Calculated properties

formula	space group	case	theory	remark	energy of the lowest-lying plasmon mode for the most conducting or the mean polarization [eV]
Mg₅InGa	No. 46	-	r2SCAN, for the best-conducting or the mean polarisation	above a zero of ε1 at 0.96 eV that is too damped to count	11.96
CaPd₂Ga₂	No. 139	wavelength: 633, thickness: 10	PBE, for the best-conducting or the mean polarisation	-	12.45
CaMgGa	No. 189	-	r2SCAN, for the best-conducting or the mean polarisation	above a zero of ε1 at 1.36 eV that is too damped to count	11.97
Sc₃AuHg₂N₂	No. 164	-	r2SCAN+rVV10, for the best-conducting or the mean polarisation	above a zero of ε1 at 0.77 eV that is too damped to count	12.19
L12 YIn₃	-	-	r2SCAN, for the best-conducting or the mean polarisation	-	12.16
HfHCl	No. 166	-	r2SCAN+rVV10, for the best-conducting or the mean polarisation	above a zero of ε1 at 2.09 eV that is too damped to count	4.59
KPtSi	Pnma	wavelength: 633, thickness: 10	PBEsol, for the best-conducting or the mean polarisation	above a zero of ε1 at 2.32 eV that is too damped to count	8.96
Li₂InSn₂	No. 139	-	r2SCAN, for the best-conducting or the mean polarisation	-	12.77
Sc₂PtAg	No. 225	wavelength: 633, thickness: 10	PBEsol, for the best-conducting or the mean polarisation	above a zero of ε1 at 2.26 eV that is too damped to count	11.70
SbAs	R3m	-	r2SCAN+rVV10, for the best-conducting or the mean polarisation	-	17.28
SnSb	P-3m1	wavelength: 633, thickness: 10	r2SCAN, for the best-conducting or the mean polarisation	above a zero of ε1 at 0.32 eV that is too damped to count	14.54
MgTi₃N₄	No. 221	-	r2SCAN, for the best-conducting or the mean polarisation	-	1.86
Nb2B3	Cmcm	-	r2SCAN, for the best-conducting or the mean polarisation	-	23.54
SrHf₂N₃	No. 164	-	r2SCAN+rVV10, for the best-conducting or the mean polarisation	-	1.93
orthorhombic copper germanide	-	wavelength: 633, thickness: 10	PBE, for the best-conducting or the mean polarisation	-	16.31
Y₂Sb₂TeI	No. 129	wavelength: 633, thickness: 10	PBE, for the best-conducting or the mean polarisation	-	14.68